1. BiGeTe3 in P-31m, #162: r²SCAN+rVV10 net magnetization 0.00 μB/atom
2. Ti4Nb3Ga2 in I4/mmm, #139: r2SCAN net magnetization 0.00 μB/atom
3. Hf4Sb2O13 in Ima2, #46: r²SCANh net magnetization 0.00 μB/atom
4. CoZrI4Br2 in C2/m, #12: r²SCAN+U net magnetization 0.00 μB/atom